Computed values

PBEsol gives the band of the symmetric C-H stretch of CH3 bonded to O (one mode per cell) at the reacting site before the step OMe* → O* + CH3* (earlier: OMe is adsorbed alone) on bare (0001)-oriented Ru (1.0 nm² supercell) a mean length of the stretching bonds of 1.103 Å.

rev-vdW-DF2 gives the band of the Si-O stretch of OH bonded to Si (mixed with the bend of OH bonded to Si; motion of the slab's own bonds; the lower in wavenumber of 2 such; one mode per cell) at the reacting site after the step O-H* + HfCp2Cl2 → O-Hf(C5H5)2Cl* + HCl on α-cristobalite SiO2(101) with 4.9 single silanols per nm² (1.6 nm² cell) (remark: the product may have lower forms) a mean length of the stretching bonds of 1.640 Å.

r²SCAN+rVV10 predicts that the band of the O-H stretch of hydrogen-bonded OH bonded to Al, Ga and In (one mode per cell) at the reacting site after the step O-H* + O-AlMe2* → (O)2AlMe* + CH4 (earlier: AlMe3 monomer binds at O-H and loses Me as CH4) on amorphous InGaZnO4 with 6.9 OH per nm² (1.2 nm² cell) (remark: one small patch, and a learned potential made the glass; the product may have lower forms) has a mean length of the stretching bonds of 0.994 Å and a hydrogen-bond length from H to O of 1.70 Å.

PBEsol predicts that the band of the antisymmetric Hf-N stretch of N bonded to two C and Hf (mixed with the rock of CH3 bonded to N; symmetric N-C stretch of CH3 bonded to N; one mode per cell) at the reacting site after the step O-H* + Hf(NMe2)4 → O-Hf(NMe2)3* + HNMe2 on germanium (100)-(2×1) surface with one OH group and one hydrogen atom per dimer and the groups lined up on one side of the row (1.3 nm² supercell) (remark: another conformer than in r2SCAN+rVV10; the product may have lower forms) has a mean length of the stretching bonds of 2.019 Å.

rev-vdW-DF2 predicts that the band of the O-H stretch of OH bonded to Si (5 modes per cell) at the reacting site before the step O-H* + SiMe3(NMe2) → O-SiMe3* + HNMe2 on Si(111), with one OH on each top Si atom (1.2 nm² cell) (remark: an idealized termination) has a mean length of the stretching bonds of 0.976 Å.

PBEsol gives the band of the antisymmetric Hf-O stretch of O bonded to three Hf (mixed with the Hf-O stretch of O bonded to two Hf; the 3rd highest in wavenumber of 3 such; one mode per cell) at the reacting site after the step O-H* + (O)2HfCl2* → (O)3HfCl* + HCl (earlier: HfCl4 binds at O-H and loses Cl as HCl, then the grafted group loses Cl as HCl to another O-H; one surface proton had also moved) on hydroxylated monoclinic HfO2(001) (bridging OH density 7.6 nm⁻²) (1.1 nm² supercell) (remark: the product may have lower forms) a mean length of the stretching bonds of 2.063 Å.

PBEsol predicts that the band of the N-H stretch of hydrogen-bonded NH2 bonded to Si (the lower in wavenumber of 2 such; one mode per cell) at the reacting site before the step N-H* + N-Hf(NH2)3* → (N)2Hf(NH2)2* + NH3 (earlier: HfCl4 binds at N-H and loses Cl as HCl, then NH3 replaces the grafted group's Cl with NH2, releasing HCl (three times)) on β-Si3N4(0001) with NH2 and NH coverages of 6.0 and 6.0 nm⁻² (1.5 nm² supercell) has a mean length of the stretching bonds of 1.046 Å.

rev-vdW-DF2 gives the band of the antisymmetric N-C stretch of CH3 bonded to N (mixed with the rock of CH3 bonded to N; the 3rd highest in wavenumber of 3 such; 2 modes per cell) at the reacting site after the step Hf(NMe2)4 → Hf(NMe2)3* + NMe2* on bare AlN(10-10) (0.9 nm² cell) (remark: the product may have lower forms) a mean length of the stretching bonds of 1.479 Å.